compound, system, method, remark, result
amorphous HfO2 with 6.7×10¹⁴ OH/cm², "reaction O-[C4H12NSi]* + HfCl4 → O-HfCl3* + [C4H12NSi]Cl at a full inhibitor layer of bis(dimethylamino)dimethylsilane (bound by SiMe2(NMe2)2 + H* → SiC4H12N* + C2H7N; 1.7 per nm²), A = 1.19 nm² per cell", r2SCAN+rVV10, not checked against measurements; an unconfirmed saddle; one patch of a glass that a learned potential made, transition-state energy referenced to the reactants at infinite separation 0.92 eV; E_a from the adsorbed state 3.12 eV
amorphous SiO2 with 4.1×10¹⁴ OH/cm², "reaction O-H* + RuO4 → O-RuO3(OH)* at a full inhibitor layer of CF3COOH (bound by CF3COOH + OH* → C2O2F3* + H2O; 3.4 per nm²), A = 1.45 nm² per cell", HSE06-D3(BJ)//r2SCAN+rVV10, not checked against measurements; one patch of a glass that a learned potential made; the slab has a lower form, "transition-state energy referenced to the reactants at infinite separation 1.71 eV; E_a from the adsorbed state 2.10 eV; TS energy on the inhibited surface relative to that on the uninhibited surface, each at its best site 0.90 eV; adsorbed-product state energy with respect to the isolated reactants 1.63 eV"
bare ruthenium(0001), "reaction [C5H14NSi]* + Ru(EtCp)(NC4H4) → EtCp* + [C5H14NSi]Ru(NC4H4)* (Ru(EtCp)(NC4H4) = (ethylcyclopentadienyl)(pyrrolyl)ruthenium) at a full inhibitor layer of (dimethylamino)trimethylsilane (bound by SiMe3(NMe2) → SiC5H14N* + ½ H2; 1.9 per nm²), A = 1.57 nm² per cell", optB88-vdW//r2SCAN+rVV10, "not checked against measurements; from a constrained structure, not a true saddle", transition-state energy referenced to the reactants at infinite separation 3.91 eV; E_a from the adsorbed state 4.74 eV
amorphous Al2O3 with 7.2×10¹⁴ OH/cm², "reaction [C6H5N]H* + HfCl4 → [C6H5N]HfCl3* + HCl at a full inhibitor layer of aniline (bound by aniline + OH* → C6H6N* + H2O; 4.5 per nm²), less one molecule per cell,, A = 1.11 nm² per cell", ωB97M-V//r2SCAN+rVV10, not checked against measurements; one patch of a glass that a learned potential made; the slab has a lower form, "transition-state energy referenced to the reactants at infinite separation -0.07 eV; E_a from the adsorbed state 1.80 eV; adsorbed-product state energy with respect to the isolated reactants -0.34 eV; reaction energy including product desorption, relative to the separated reactants -0.73 eV"
bare Mo(110), "reaction Mo(CO)6 → Mo(CO)5* + CO* at a full inhibitor layer of trimethoxy(phenyl)silane (bound by SiPh(OMe)3 → SiC9H13O3* + ½ H2; 1.3 per nm²), 1.54 nm² cell", rev-vdW-DF2//r2SCAN+rVV10, "not checked against measurements; from a constrained structure, not a true saddle", "transition-state energy referenced to the reactants at infinite separation -2.98 eV; TS energy on the inhibited surface relative to that on the uninhibited surface, each at its best site 1.64 eV"
"OH- and NH-terminated β-Si3N4(0001) (6.0 OH/nm², 6.0 NH/nm²)", "reaction O-H* + HfI4 → O-HfI3* + HI, A = 1.50 nm² per cell", optB88-vdW//r2SCAN+rVV10, r2SCAN+rVV10 missed its lab check on barriers; a lower path may exist; the slab has a lower form, transition-state energy referenced to the reactants at infinite separation -0.01 eV
bare W(110), "reaction Hf(NMe2)4 → C8H23HfN4* + H* (by C-H scission; Hf(NMe2)4 = tetrakis(dimethylamido)hafnium) at a full inhibitor layer of p-toluidine (bound by toluidine → C7H8N* + ½ H2; 2.0 per nm²), less one molecule per cell,, 1.48 nm² cell", rev-vdW-DF2//r2SCAN+rVV10, not checked against measurements, "transition-state energy referenced to the reactants at infinite separation -0.40 eV; E_a from the adsorbed state 0.34 eV; TS energy on the inhibited surface relative to that on the uninhibited surface, each at its best site 2.64 eV; adsorbed-product state energy with respect to the isolated reactants -1.75 eV"
bare Cu(111), "reaction CHO2* + H2O → HCOOH + OH* at a full inhibitor layer of HCOOH (bound by HCOOH → CHO2* + ½ H2; 6.7 per nm²), 1.48 nm² cell", rev-vdW-DF2//r2SCAN+rVV10, r2SCAN+rVV10 missed its lab check on layers' densities and losses, "transition-state energy referenced to the reactants at infinite separation -0.18 eV; adsorbed-product state energy with respect to the isolated reactants -0.19 eV; reaction energy including product desorption, relative to the separated reactants 0.16 eV; energy required to desorb the gaseous product 0.35 eV"
clean (100) surface of TiN, "reaction [C4H9S]* + Mo(C6H6)2 → [C4H9S]Mo(C6H6)* + C6H6 at a full inhibitor layer of butanethiol (bound by BuSH → C4H9S* + ½ H2; 5.6 per nm²), A = 1.78 nm² per cell", rev-vdW-DF2//r2SCAN+rVV10, "not checked against measurements; a structure isn't fully relaxed; from a constrained structure, not a true saddle; its electronic state is in doubt; the reference layer relaxed to a lower form", transition-state energy referenced to the reactants at infinite separation 5.70 eV